Task: estimate the LDA result for the point defect V_In^× (site 2 of 5) in In5PAs4 [Cm] (relative to the pure elements, supercell of 30 atoms) (remark: doubtful: it includes the strain energy of another functional's geometry).
Answer: energy of formation 3.60 eV

Q: What does RPBE give for the point defect V_Ge^× (site 4 of 6) in Sn5SiGe6 [P3m1] (relative to the pure elements, supercell of 36 atoms) (remark: doubtful: it includes the strain energy of another functional's geometry)?
A: The energy of formation is 0.16 eV.

Q: What does PET-OMat-S (machine-learned potential) give for a neutral P vacancy (next to 4 Al) in GaAlP2 [P-4m2] (32-atom cell, from the pure elements)?
A: The energy of formation is 3.78 eV.

Task: estimate the PBE result for a neutral Zr vacancy (4-fold site) in ZrTi2O [Cmmm] (32-atom cell, from the pure elements).
Answer: energy of formation 3.02 eV

Task: estimate the PBEsol result for the point defect V_In^× (site 1 of 3) in In3GaAs2Sb2 [Pm] (relative to the pure elements, supercell of 32 atoms).
Answer: energy of formation 1.51 eV

Q: What does SevenNet-l3i5 (machine-learned potential) give for the point defect V_O^× (site 1 of 4) in Y2TaNbO8 [C2] (relative to the pure elements, supercell of 24 atoms)?
A: The energy of formation is 6.12 eV.

Task: estimate the PET-OMAD-S (machine-learned potential) result for the point defect As_Ga^× in In2GaAs3 [Cm] (-1% biaxial (001) strain, 30-atom supercell, elemental reference states).
Answer: energy of formation 1.68 eV

Q: What does MACE-MPA-0 (machine-learned potential) give for the point defect C_i^× in 3C-SiC [F-43m] (supercell size: 54 atoms, chemical potential limit: C-rich)?
A: The energy of formation is 4.86 eV.

Task: estimate the PBE result for the point defect Se_i^× in Sn2SeTe [R-3m] (relative to the pure elements, supercell of 28 atoms) (remark: doubtful: it includes the strain energy of another functional's geometry).
Answer: energy of formation 2.06 eV

Task: estimate the PBEsol result for the point defect Sc_Sn^× (next to 6 Ag and 3 Sc) in ScAgSn [P31m] (relative to the pure elements, supercell of 27 atoms).
Answer: energy of formation 2.13 eV

Q: What does AM05 give for the point defect V_Sc^× in YScInN3 [I4mm] (relative to the pure elements, supercell of 30 atoms) (remark: doubtful: it includes the strain energy of another functional's geometry)?
A: The energy of formation is 8.72 eV.

Q: What does SevenNet-0 (machine-learned potential) give for the point defect V_Pb^× (next to 2 S and 4 Se) in Pb3S2Se [I4/mmm] (relative to the pure elements, supercell of 30 atoms)?
A: The energy of formation is 1.36 eV.

Task: estimate the SevenNet-l3i5 (machine-learned potential) result for the point defect Ga_Nb^× in GaNbC2 [P6_3mc] (relative to the pure elements, supercell of 32 atoms).
Answer: energy of formation 1.79 eV

Q: What does LDA give for a neutral N interstitial in Ni3N [P6322] (24-atom cell, Ni-rich) (remark: doubtful: it includes the strain energy of another functional's geometry)?
A: The energy of formation is 1.56 eV.

Task: estimate the PBE result for the point defect C_i^× in HfTa4C5 [Immm] (relative to the pure elements, supercell of 30 atoms).
Answer: energy of formation 4.81 eV

Q: What does MS2 give for the point defect Sc_Y^× (site 2 of 2) in LaY2ScO6 [R3] (relative to the pure elements, supercell of 40 atoms) (remark: doubtful: it includes the strain energy of another functional's geometry)?
A: The energy of formation is 0.07 eV.

Q: What does r2SCAN give for a neutral H interstitial in cubic MnZrF6 [Fm-3m] (32-atom cell, from the pure elements)?
A: The energy of formation is 2.25 eV.

Q: What does r2SCAN give for the point defect Ge_Mg^× (site 2 of 2) in Mg2GeSiN4 [Pc] (relative to the pure elements, supercell of 32 atoms) (remark: doubtful: it includes the strain energy of another functional's geometry)?
A: The energy of formation is 4.56 eV.

Task: estimate the SevenNet-0+D3(BJ) (machine-learned potential) result for a neutral Li interstitial in cubic BAs [F-43m] (54-atom cell, B-rich).
Answer: energy of formation -0.15 eV

Task: estimate the r2SCAN result for the point defect Cu_i^× in alpha-CuAlCl4 (relative to the pure elements, supercell of 24 atoms).
Answer: energy of formation 2.81 eV

Task: estimate the PBEsol result for the point defect As_i^× in SbAs4 [C2/m] (supercell size: 30 atoms, chemical potential limit: Sb-rich) (remark: doubtful: it includes the strain energy of another functional's geometry).
Answer: energy of formation 1.93 eV

Task: estimate the optB88-vdW result for the point defect As_Zn^× in ZnSnAs2 [R3m] (relative to the pure elements, supercell of 28 atoms) (remark: doubtful: it includes the strain energy of another functional's geometry).
Answer: energy of formation 2.14 eV

Q: What does PBEsol+D3(BJ) give for a neutral N vacancy (site 1 of 4) in Ge3Si3N8 [C2] (28-atom cell, from the pure elements) (remark: doubtful: it includes the strain energy of another functional's geometry)?
A: The energy of formation is 3.45 eV.

Q: What does PBE give for a neutral Si-on-Ti antisite in TiSiO4 [I-4m2] (under -1.5% of biaxial strain in the (001) plane (on the ordered crystal's own axes), 24-atom cell, from the pure elements)?
A: The energy of formation is 1.09 eV.